compound & system & method & remark & result \\
\hline
an isolated pair of neutral Cl and V atoms & lowest electronic state found, relative to the separate atoms & scalar-relativistic ωB97M-V & not checked against measurements & interaction potential at an internuclear distance of 0.5 Å 832.4 eV; interaction potential at an internuclear distance of 0.6 Å 495.0 eV; interaction potential at an internuclear distance of 0.7 Å 304.8 eV; interaction potential at an internuclear distance of 0.8 Å 183.3 eV; interaction potential at an internuclear distance of 0.9 Å 111.0 eV; interaction potential at an internuclear distance of 1 Å 69.82 eV \\
isolated neutral Be–Ta atom pair & lowest-energy state found, with respect to the isolated atoms & scalar-relativistic LDA & not checked against measurements; lacks spin-orbit coupling, which matters here & interaction potential at an internuclear distance of 0.7 Å 154.3 eV; interaction potential at an internuclear distance of 0.8 Å 92.97 eV; interaction potential at an internuclear distance of 0.9 Å 56.14 eV; interaction potential at an internuclear distance of 1 Å 33.99 eV; interaction potential at an internuclear distance of 1.1 Å 20.78 eV; interaction potential at an internuclear distance of 1.2 Å 12.96 eV \\
isolated neutral Ti–As atom pair & lowest-energy state found, with respect to the isolated atoms & scalar-relativistic Hartree-Fock & not checked against measurements & interaction potential at an internuclear distance of 0.25 Å 7877.4 eV; interaction potential at an internuclear distance of 0.3 Å 5122.5 eV; interaction potential at an internuclear distance of 0.35 Å 3527.6 eV; interaction potential at an internuclear distance of 0.4 Å 2518.5 eV; interaction potential at an internuclear distance of 0.45 Å 1756.7 eV; interaction potential at an internuclear distance of 0.5 Å 1253.1 eV \\
isolated neutral Kr–Bi atom pair & lowest-energy state found, with respect to the isolated atoms & scalar-relativistic LDA & not checked against measurements; lacks spin-orbit coupling, which matters here & interaction potential at an internuclear distance of 1.8 Å 13.56 eV; interaction potential at an internuclear distance of 2 Å 6.553 eV; interaction potential at an internuclear distance of 2.2 Å 3.218 eV; interaction potential at an internuclear distance of 2.4 Å 1.701 eV; interaction potential at an internuclear distance of 2.6 Å 1.079 eV; interaction potential at an internuclear distance of 2.8 Å 0.615 eV \\
isolated neutral Cd–Tl atom pair & lowest-energy state found, with respect to the isolated atoms & scalar-relativistic ωB97M-V & not checked against measurements & interaction potential at an internuclear distance of 0.9 Å 518.6 eV; interaction potential at an internuclear distance of 1 Å 332.1 eV; interaction potential at an internuclear distance of 1.1 Å 216.9 eV \\
an isolated pair of neutral As and Ba atoms & lowest electronic state found, relative to the separate atoms & scalar-relativistic MP2 & not checked against measurements; less sure, as one determinant describes the pair poorly & interaction potential at an internuclear distance of 1.6 Å 21.28 eV \\
isolated neutral La–Ir atom pair & lowest-energy state found, with respect to the isolated atoms & scalar-relativistic PBE0 & not checked against measurements & interaction potential at an internuclear distance of 0.9 Å 522.1 eV; interaction potential at an internuclear distance of 1 Å 319.2 eV \\
an isolated pair of neutral Cl and Kr atoms & lowest electronic state found, relative to the separate atoms & scalar-relativistic Hartree-Fock & not checked against measurements & interaction potential at an internuclear distance of 1.1 Å 86.52 eV; interaction potential at an internuclear distance of 1.2 Å 58.15 eV; interaction potential at an internuclear distance of 1.3 Å 39.65 eV; interaction potential at an internuclear distance of 1.4 Å 27.73 eV; interaction potential at an internuclear distance of 1.5 Å 20.12 eV; interaction potential at an internuclear distance of 1.6 Å 14.80 eV \\
an isolated pair of neutral Cl and Re atoms & lowest electronic state found, relative to the separate atoms & scalar-relativistic MP2 & not checked against measurements; lacks spin-orbit coupling, which matters here & interaction potential at an internuclear distance of 1 Å 130.4 eV; interaction potential at an internuclear distance of 1.1 Å 81.58 eV; interaction potential at an internuclear distance of 1.2 Å 50.77 eV; interaction potential at an internuclear distance of 1.3 Å 31.39 eV; interaction potential at an internuclear distance of 1.4 Å 19.03 eV; interaction potential at an internuclear distance of 1.5 Å 11.08 eV \\
isolated neutral Ru–Ba atom pair & lowest-energy state found, with respect to the isolated atoms & scalar-relativistic ωB97M-V & not checked against measurements & interaction potential at an internuclear distance of 0.8 Å 667.1 eV; interaction potential at an internuclear distance of 0.9 Å 422.8 eV; interaction potential at an internuclear distance of 1 Å 266.1 eV; interaction potential at an internuclear distance of 1.1 Å 166.0 eV; interaction potential at an internuclear distance of 1.2 Å 102.8 eV; interaction potential at an internuclear distance of 1.3 Å 63.15 eV \\
an isolated pair of neutral Y and Hf atoms & lowest electronic state found, relative to the separate atoms & scalar-relativistic PBE0 & not checked against measurements & interaction potential at an internuclear distance of 0.35 Å 9484.9 eV; interaction potential at an internuclear distance of 0.4 Å 6497.8 eV; interaction potential at an internuclear distance of 0.45 Å 4579.4 eV; interaction potential at an internuclear distance of 0.5 Å 3259.2 eV; interaction potential at an internuclear distance of 0.6 Å 1699.2 eV; interaction potential at an internuclear distance of 0.7 Å 959.7 eV \\
an isolated pair of neutral Ba and Bi atoms & lowest electronic state found, relative to the separate atoms & scalar-relativistic LDA & not checked against measurements; lacks spin-orbit coupling, which matters here & interaction potential at an internuclear distance of 2 Å 8.442 eV; interaction potential at an internuclear distance of 2.2 Å 2.677 eV; interaction potential at an internuclear distance of 2.4 Å -0.196 eV; interaction potential at an internuclear distance of 2.6 Å -1.479 eV; interaction potential at an internuclear distance of 2.8 Å -1.900 eV \\
isolated neutral C–Zn atom pair & lowest-energy state found, with respect to the isolated atoms & scalar-relativistic r2SCAN & not checked against measurements & interaction potential at an internuclear distance of 0.125 Å 8704.0 eV; interaction potential at an internuclear distance of 0.15 Å 6293.4 eV; interaction potential at an internuclear distance of 0.2 Å 3565.7 eV; interaction potential at an internuclear distance of 0.25 Å 2201.3 eV; interaction potential at an internuclear distance of 0.3 Å 1460.4 eV; interaction potential at an internuclear distance of 0.35 Å 1022.0 eV \\
isolated neutral Ni–Bi atom pair & lowest-energy state found, with respect to the isolated atoms & scalar-relativistic CCSD(T) & not checked against measurements; lacks spin-orbit coupling, which matters here & interaction potential at an internuclear distance of 1.6 Å 11.60 eV; interaction potential at an internuclear distance of 1.8 Å 3.266 eV; interaction potential at an internuclear distance of 2.2 Å -1.225 eV \\
isolated neutral P–W atom pair & lowest-energy state found, with respect to the isolated atoms & scalar-relativistic r2SCAN & not checked against measurements; lacks spin-orbit coupling, which matters here & interaction potential at an internuclear distance of 1.5 Å 9.688 eV; interaction potential at an internuclear distance of 1.6 Å 4.021 eV; interaction potential at an internuclear distance of 1.8 Å -1.918 eV; interaction potential at an internuclear distance of 2 Å -3.845 eV \\
an isolated pair of neutral Be and Sr atoms & lowest electronic state found, relative to the separate atoms & scalar-relativistic MP2 & not checked against measurements & interaction potential at an internuclear distance of 0.35 Å 962.0 eV; interaction potential at an internuclear distance of 0.4 Å 692.7 eV; interaction potential at an internuclear distance of 0.45 Å 507.0 eV; interaction potential at an internuclear distance of 0.5 Å 378.8 eV; interaction potential at an internuclear distance of 0.6 Å 225.8 eV; interaction potential at an internuclear distance of 0.7 Å 144.2 eV \\
isolated neutral Cl–Mn atom pair & lowest-energy state found, with respect to the isolated atoms & scalar-relativistic r2SCAN & not checked against measurements & interaction potential at an internuclear distance of 1.1 Å 41.69 eV; interaction potential at an internuclear distance of 1.2 Å 26.42 eV; interaction potential at an internuclear distance of 1.3 Å 16.04 eV; interaction potential at an internuclear distance of 1.4 Å 9.049 eV; interaction potential at an internuclear distance of 1.5 Å 4.346 eV; interaction potential at an internuclear distance of 1.6 Å 1.237 eV \\
isolated neutral Br–Kr atom pair & lowest-energy state found, with respect to the isolated atoms & scalar-relativistic r2SCAN & not checked against measurements & interaction potential at an internuclear distance of 0.7 Å 636.9 eV; interaction potential at an internuclear distance of 0.8 Å 389.6 eV; interaction potential at an internuclear distance of 0.9 Å 252.8 eV; interaction potential at an internuclear distance of 1 Å 169.7 eV; interaction potential at an internuclear distance of 1.1 Å 115.3 eV; interaction potential at an internuclear distance of 1.2 Å 78.48 eV \\
isolated neutral Sn–Pb atom pair & lowest-energy state found, with respect to the isolated atoms & scalar-relativistic PBE0 & not checked against measurements & interaction potential at an internuclear distance of 0.9 Å 560.3 eV; interaction potential at an internuclear distance of 1 Å 356.2 eV; interaction potential at an internuclear distance of 1.1 Å 226.9 eV \\
isolated neutral As–Pd atom pair & lowest-energy state found, with respect to the isolated atoms & scalar-relativistic MP2 & not checked against measurements & interaction potential at an internuclear distance of 1 Å 169.1 eV; interaction potential at an internuclear distance of 1.1 Å 103.3 eV; interaction potential at an internuclear distance of 1.2 Å 62.94 eV; interaction potential at an internuclear distance of 1.3 Å 38.14 eV; interaction potential at an internuclear distance of 1.4 Å 22.65 eV; interaction potential at an internuclear distance of 1.5 Å 12.81 eV \\
isolated neutral Lu–Tl atom pair & lowest-energy state found, with respect to the isolated atoms & scalar-relativistic PBE0 & not checked against measurements & interaction potential at an internuclear distance of 1 Å 318.8 eV; interaction potential at an internuclear distance of 1.1 Å 203.1 eV \\
isolated Au⁰–Au⁰ atom pair & lowest-energy state found, with respect to the isolated atoms & scalar-relativistic MP2 & not checked against measurements & interaction potential at an internuclear distance of 0.45 Å 8157.9 eV; interaction potential at an internuclear distance of 0.9 Å 580.6 eV; interaction potential at an internuclear distance of 1 Å 362.2 eV; interaction potential at an internuclear distance of 1.1 Å 232.5 eV; interaction potential at an internuclear distance of 1.2 Å 150.2 eV; interaction potential at an internuclear distance of 1.3 Å 97.34 eV \\
isolated neutral Tc–Pt atom pair & lowest-energy state found, with respect to the isolated atoms & scalar-relativistic Hartree-Fock & not checked against measurements; lacks spin-orbit coupling, which matters here & interaction potential at an internuclear distance of 1.1 Å 154.2 eV; interaction potential at an internuclear distance of 1.2 Å 95.93 eV; interaction potential at an internuclear distance of 1.3 Å 60.03 eV; interaction potential at an internuclear distance of 1.4 Å 38.03 eV; interaction potential at an internuclear distance of 1.5 Å 24.65 eV; interaction potential at an internuclear distance of 1.6 Å 16.57 eV \\
isolated neutral Ne–Se atom pair & lowest-energy state found, with respect to the isolated atoms & scalar-relativistic ωB97M-V & not checked against measurements & interaction potential at an internuclear distance of 1 Å 51.90 eV; interaction potential at an internuclear distance of 1.1 Å 32.15 eV; interaction potential at an internuclear distance of 1.2 Å 20.40 eV; interaction potential at an internuclear distance of 1.3 Å 13.26 eV; interaction potential at an internuclear distance of 1.4 Å 8.837 eV; interaction potential at an internuclear distance of 1.5 Å 6.059 eV \\